First-principles data

## Bi1 In1 Te2 [R3m, No. 160], (11-20) face, 11.0 Å film
HISS results
electron affinity (EA): 3.7 eV

## ordered Cd₀.₇₅Zn₀.₂₅S [R3m, No. 160], (11-20) face, 6.0 Å film
DFT-PBEsol results
electron affinity (EA): 4.0 eV

## CdSn3Se4 [R-3m], (10-10) surface, 6.0 Å film
HISS results
electron affinity (EA): 4.7 eV

## Au1 K1 S3 [C2/c, No. 15], (001) face, 3.4 Å film
DFT-PBEsol results
electron affinity (EA): 2.9 eV

## barium nickelate [P6₃mc, No. 186], (11-20) face, 11.2 Å film
DFT-PBEsol results
electron affinity (EA): 4.1 eV

## Na4AgI5 [R-3m], (11-20) surface, 8.9 Å film
DFT-PBEsol results
electron affinity (EA): 2.6 eV

## Cd1 Mg1 S1 Se1 [Pmn2₁, No. 31], (110) face, 10.8 Å film
r²SCAN+D3(BJ) results
electron affinity (EA): 3.8 eV

## Ge1 Hf1 O8 Sn2 [Cmmm, No. 65], (010) face, 10.0 Å film
DFT-PBEsol results
electron affinity (EA): 5.9 eV

## Br2 Cl4 Cs2 Hf1 [C2/m, No. 12], (110) face, 12.7 Å film
TM results
electron affinity (EA): 2.2 eV

## Ge1 K2 Mg1 Se4, (100)-oriented film, about 12 Å thick (on the ordered crystal's own axes), with S for the outermost Se
DFT-PBEsol results
electron affinity (EA): 3.5 eV

## ordered MoS₀.₅Te₁.₅ [C2/m, No. 12], two-dimensional (2D) nanosheet, 2 layers
HISS+SOC results
electron affinity (EA): 3.7 eV

## Mo3 S4 Se6 W2 [Cm, No. 8], two-dimensional (2D) nanosheet, 2 layers
vdW-DF2 results
remark: doubtful
electron affinity (EA): 4.3 eV

## ordered Ba₀.₅Ca₀.₅Te₂ [P4/nbm, No. 125], (100) face, 10.3 Å film
DFT (r2SCAN) results
electron affinity (EA): 3.6 eV

## rutile SnO2 [P42/mnm], (101) surface, 10.7 Å film
WC results
electron affinity (EA): 6.4 eV
lab value: SnO2 (P42/mnm): electron affinity 4.8 eV

## B1 F6 In1 Sr1 [P1, No. 1], two-dimensional (2D) nanosheet, 1 layer
TM results
remark: doubtful
electron affinity (EA): 3.6 eV

## Ag4TeO5 [I4/m], (001) surface, 5.9 Å film
r²SCAN+SOC results
electron affinity (EA): 5.0 eV

## Ag1 Br3 [R-3m, No. 166], (11-20) face, 12.5 Å film
HSEsol results
electron affinity (EA): 5.5 eV

## Bi2 Cs2 Hg1 Rb2 [R-3m, No. 166], (11-20) face, 15.9 Å film
hybrid DFT (HSE06) results
electron affinity (EA): 2.3 eV

## I2 S2 Zr1, Te atom occupying a S lattice site (Te_S) (site 2 of 2) in a sheet, 1 in 12
DFT (LDA) results
electron affinity (EA): 4.9 eV

## LiC₂HO₂ [P-1, No. 2], (010) face, 4.7 Å film
DFT (LDA) results
electron affinity (EA): 3.4 eV

## ordered CaS₀.₈Se₀.₂ [C2/m, No. 12], (110) face, 7.6 Å film
hybrid DFT (HSE06) results
electron affinity (EA): 2.2 eV

## Cu1 In1 Mg1 Te3 [Cm, No. 8], (010) face, 6.6 Å film
MS0 results
electron affinity (EA): 4.0 eV

## Pt3 S2 Se6 V1, Rh atom occupying a Pt lattice site (Rh_Pt) (site 3 of 3) in a sheet, 11.1% Rh
DFT-PBEsol results
electron affinity (EA): 5.0 eV

## bismuth selenide [R-3c, No. 167], (0001) face, 6.5 Å film
DFT (r2SCAN) results
electron affinity (EA): 3.8 eV

## F1 Se1 Tl3 [P2₁/m, No. 11], (010) face, 8.4 Å film
DFT-PBEsol results
electron affinity (EA): 2.9 eV

## barium polonide [Fm-3m, No. 225], (110) face, 10.0 Å film
hybrid DFT (HSE06) results
electron affinity (EA): 2.2 eV

## AgBSe2, Al substituting for B in a sheet, 1 in 8
HISS results
remark: doubtful
electron affinity (EA): 3.5 eV

## Ba4 O1 P2 [Cmce, No. 64], (110) face, 13.0 Å film
vdW-DF-C09 results
electron affinity (EA): 0.4 eV

## Na2LiPSe4 [I-4], (100) surface, 3.6 Å film
DFT-PBEsol results
electron affinity (EA): 3.5 eV

## Ga3 N1 P2 [Imm2, No. 44], (010) face, 5.5 Å film
mBEEF results
electron affinity (EA): 5.0 eV

## Ag1 Cd2 Ga1 Se4 [Cm, No. 8], (010) face, 8.4 Å film
hybrid DFT (HSE06) results
electron affinity (EA): 4.1 eV

## InTe [R-3m], sheet, 1 layer
HSEsol results
electron affinity (EA): 3.8 eV